Simulation summary

a-InGaZnO (In:Ga:Zn = 1:4:1), O atom (neighbours Ga at 1.83 Å (which has 4 O), Ga at 1.96 Å (4 O), Zn at 1.98 Å (4 O); 2.56 Å from the defect) at an O vacancy holding one H (charge +1; as H on metal; the missing O was bonded to 2 Ga and 1 Zn; nearest metals Zn at 1.6 Å, Ga at 1.7 Å, Ga at 3.1 Å, Ga at 3.1 Å and Ga at 3.3 Å) by LAK ΔSCF on r2SCAN geometries (remark: not checked against measurements; a learned potential made the glass; without the cell's charged background, about 0.2 eV higher per unit of positive charge) => O 1s core-level binding energy shift relative to the O average in the defect-free film -0.44 eV